Within Meep, on r2SCAN, MnOs3Al2 (P-3m1) (gap: HSE06) is found to have a two-pitch best-focus delta of the mask of 7.5 nm and a contrast for dense lines and spaces on the mask of 95.6 %.
Hf4NbPtBi2 (I4/mcm) (gap: HSE06) was studied in Meep, on r2SCAN, where its two-pitch best-focus delta of the mask equals 6.6 nm and its contrast for dense lines and spaces on the mask equals 94.1 %.
ReRuOsB6 (Ama2) (gap: HSE06) was studied in Meep, on r2SCAN, where its two-pitch best-focus delta of the mask equals 5.3 nm and its contrast for dense lines and spaces on the mask equals 95.3 %.
Within Meep, on r2SCAN, BaIr4Si4 (I4/m) (gap: HSE06) is found to have a two-pitch best-focus delta of the mask of 5.6 nm and a contrast for dense lines and spaces on the mask of 97.4 %.
Within Meep, on PBEsol, LiIr2SnGe2 (P6_3/mmc) (gap: HSE06) is found to have a two-pitch best-focus delta of the mask of 6.5 nm and a contrast for dense lines and spaces on the mask of 93.0 %.
Within an index that was given by hand, A15 Mo3Ge (gap: HSE06) (remark: with an index that was given by hand) is found to have a two-pitch best-focus delta of the mask of 5.4 nm, a thickness for OD 3 at 193 nm of 51 nm, a contrast for dense lines and spaces on the mask of 95.7 %, a n (film, λ = 193 nm) of 2.00 and an extinction coefficient k of the film at 193 nm of 2.07.
IrPdIn2 (P4/mmm) (gap: HSE06) was studied in Meep, on r2SCAN, where its two-pitch best-focus delta of the mask equals 6.4 nm and its contrast for dense lines and spaces on the mask equals 95.2 %.
Within Meep, on r2SCAN with the gap of HSE06, CsCaInS3 (Cmcm) (gap: HSE06) is found to have a two-pitch best-focus delta of the mask of 9.6 nm and a contrast for dense lines and spaces on the mask of 99.8 %.
Within Meep, on r2SCAN, PaB12 (Fm-3m) (gap: HSE06) is found to have a two-pitch best-focus delta of the mask of 10.7 nm and a contrast for dense lines and spaces on the mask of 99.6 %.
ScRu2Al (Fm-3m) (gap: HSE06) was studied in an index that was given by hand (remark: with an index that was given by hand), where its two-pitch best-focus delta of the mask equals 5.7 nm, its thickness for OD 3 at 193 nm equals 44 nm, its contrast for dense lines and spaces on the mask equals 95.3 %, its n (film, λ = 193 nm) equals 2.20 and its extinction coefficient k of the film at 193 nm equals 2.39.
Ag3Ru4Te8SBr (P21) (gap: HSE06) was studied in Meep, on r2SCAN+rVV10 with the gap of HSE06, where its two-pitch best-focus delta of the mask equals 6.8 nm and its contrast for dense lines and spaces on the mask equals 96.0 %.
Co4PtGa5 (P4/m) (gap: HSE06) was studied in Meep, on r2SCAN, where its two-pitch best-focus delta of the mask equals 5.0 nm and its contrast for dense lines and spaces on the mask equals 94.9 %.
Within Meep, on r2SCAN+rVV10, Hg2TaNbS4 (Pm) (gap: HSE06) is found to have a two-pitch best-focus delta of the mask of 5.8 nm and a contrast for dense lines and spaces on the mask of 96.2 %.
Within Meep, on r2SCAN, Ta3NbMo2C2N4 (P3m1) (gap: HSE06) is found to have a two-pitch best-focus delta of the mask of 4.7 nm and a contrast for dense lines and spaces on the mask of 96.3 %.
Within Meep, on PBEsol, HfIr6InB (F-43m) (gap: HSE06) is found to have a two-pitch best-focus delta of the mask of 6.3 nm and a contrast for dense lines and spaces on the mask of 95.3 %.
LaIrSb3 (Pbcm) (gap: HSE06) was studied in Meep, on r2SCAN, where its two-pitch best-focus delta of the mask equals 8.7 nm and its contrast for dense lines and spaces on the mask equals 93.4 %.
Lu2Ir5InB2 (P4/mbm) (gap: HSE06) was studied in Meep, on PBEsol, where its two-pitch best-focus delta of the mask equals 4.9 nm and its contrast for dense lines and spaces on the mask equals 96.4 %.
Within Meep, on PBEsol, ScW2B4 (Immm) (gap: HSE06) is found to have a two-pitch best-focus delta of the mask of 6.7 nm and a contrast for dense lines and spaces on the mask of 94.8 %.
Within Meep, on r2SCAN+D4, Li2LuCu2Te4 (P-3m1) (gap: HSE06) is found to have a two-pitch best-focus delta of the mask of 5.8 nm and a contrast for dense lines and spaces on the mask of 96.2 %.
BaRe2Os2Si4 (C2/m) (gap: HSE06) was studied in Meep, on r2SCAN, where its two-pitch best-focus delta of the mask equals 6.3 nm and its contrast for dense lines and spaces on the mask equals 96.1 %.
YCuC (P42/mmc) (gap: HSE06) was studied in Meep, on r2SCAN, where its two-pitch best-focus delta of the mask equals 6.1 nm and its contrast for dense lines and spaces on the mask equals 97.9 %.
Within Meep, on r2SCAN with the gap of HSE06, Sr3Mg2CdZn3Sb6 (P31m) (gap: HSE06) is found to have a two-pitch best-focus delta of the mask of 14.8 nm and a contrast for dense lines and spaces on the mask of 92.4 %.
Hf2RhIr (Cmcm) (gap: HSE06) was studied in Meep, on r2SCAN, where its two-pitch best-focus delta of the mask equals 6.8 nm and its contrast for dense lines and spaces on the mask equals 93.4 %.
Within an index that was given by hand, Nb2Mn3Ni (P6_3/mmc) (gap: HSE06) (remark: with an index that was given by hand) is found to have a two-pitch best-focus delta of the mask of 7.2 nm, a thickness for OD 3 at 193 nm of 45 nm, a contrast for dense lines and spaces on the mask of 94.0 %, a n (film, λ = 193 nm) of 1.80 and an extinction coefficient k of the film at 193 nm of 2.34.